Simulation summary

Formula & Case & Theory & Remark & Result \\
\hline
binding of the NO3⁻ anion to [Ca(H2O)8]²⁺ yielding [Ca(NO3)(H2O)6]⁺ + 2 H2O in water & ligand, in any protonation state: nitrate & PBE0-D3(BJ)/SMD//B3LYP-D4 with 12 explicit outer waters & the same calculation in ωB97M-V/SMD missed its lab check; the method's mean absolute error on like measurements is 2.2 log units & base-10 logarithm of the binding constant K at 25 °C 4.7 \\
amorphous SiO2 with 4.1 OH per nm² & band of the twist of SiH2 bonded to two O (mixed with the symmetric Si-O stretch of O bonded to two Si; motion of the slab's own bonds; one mode per cell) at the reacting site after the step O-H* + O-SiH3* → (O)2SiH2* + H2 (earlier: SiH3(NiPr2) binds at O-H and loses NiPr2 as HNiPr2), 1.5 nm² cell & PBEsol & such values missed their lab check in r2SCAN+rVV10; one small patch, and a learned potential made the glass; the product may have lower forms; less sure, as it couples to atoms that were held & harmonic wavenumber 695 cm^-1 \\
Ge & Mo_i defect & HSE06 & an unsure finite-size correction; a lower state may be missing; spin-orbit coupling matters here, and is left out; less sure for a partly filled d or f shell; this method missed its lab check & (1+/0) thermodynamic transition level above the valence band edge 0.39 eV; (1+/0) thermodynamic transition level below the conduction band edge 0.37 eV \\
a-Al2O3 with a surface OH coverage of 7.2 per nm² & reaction OH* + OctPO3H2 → C8H18O3P* + H2O (OctPO3H2 = octylphosphonic acid), 2.22 nm² cell & optB88-vdW//r²SCAN+rVV10 & not checked against measurements; one patch of a glass that a learned potential made; other bonds change too; the path is probably at a poor site; the slab has a lower form & ΔE, separated reactants → adsorbed products -1.73 eV; overall reaction energy, separated reactants to separated products -1.18 eV; E_des of the gaseous product 0.55 eV \\